First-principles data

- D022 Al3Ti(112) / 7.3 Cl atoms per nm² / D022 Al3Ti(112) junction, listed from the bottom up, close-packed rows parallel, the two leads aligned: PBEsol + Landauer transport (remark: the same calculation in r2SCAN missed its lab check on sharp joins of pure metals; an idealized interface) specific resistance 5.12 fΩ m², ⟨R⟩, average electron reflection probability 72.4 %, area-normalized Landauer conductance 0.1415 ×10¹⁵ S/m²
- gaseous WO2F⁻, singlet, anion of: fluorodioxotungsten: ωB97X-D3(BJ) ZPE correction 0.198 eV
- single Ru adatom on the Mo(110) surface whose outermost layer is one-quarter Bi: PBEsol (remark: the same calculation in r2SCAN+rVV10 missed its lab check on metal adatoms; the adatom is metastable, as it's lower once it enters or rearranges the surface; the adatom is partly embedded, or the surface buckles under it; the added element's arrangement is assumed) adatom binding energy relative to the free atom (negative = bound) -6.105 eV
- N on O's site in amorphous In-Ga-Zn oxide (In:Ga:Zn = 3:2:1), mean over 3 sites with 2 In + 2 Ga around the defect's anion, Fermi level at the conduction band minimum, against ½N2 and ½O2: HSE06 (remark: a learned potential made the glass; not checked against measurements, and a related check on crystals missed) defect formation energy E^f[X^q] for q = -1 3.66 eV
- gas-phase abstraction reaction of ZnCl₂ with SiH₃ to give ZnCl and SiH₃Cl: r2SCAN-D4//ωB97X-D3(BJ) (remark: the same calculation in ωB97M-V missed its lab check on activation energies) ΔH‡ (298 K, doublet path, vs. separated reactants) -3.0 kJ mol⁻¹
- aniline adsorbed on amorphous Si2N2O with 1.7 NH2, 3.4 OH and 3.4 NH per nm², coverage 0.85 per nm², intact: r2SCAN+rVV10 (remark: one small patch, and a learned potential made the glass; the surface is metastable, as it has a lower form) minimum H-bond length, surface O-H···N (H···acceptor distance) 1.60 Å, largest change in C-N bond length on adsorption 0.019 Å, largest change in N-H bond length on adsorption 0.012 Å
- hexagonal vanadium disilicide(101̄1) slab (P6₂22), outer planes as cut: Si/VSi/V/VSi at depths of 0.0/0.5/1.1/1.7 Å: optB88-vdW//rev-vdW-DF2 (remark: not checked against measurements) E_vac − EF 4.8 eV [measured: VSi2 (P6222): work function 3.2 eV (298 K)]
- cubic zirconium nitride (Fm3̄m), fluorine trapped by the zirconium vacancy, F next to 3 Zr and 4 N: r2SCAN+rVV10 on rescaled r2SCAN geometries (remark: not checked against measurements) binding energy of interstitial fluorine to the vacancy excluding ZPE (positive for attraction) 1.44 eV, zero-point-corrected vacancy binding energy E_bind of interstitial F (ZPE from r2SCAN, positive when binding is favorable) 1.46 eV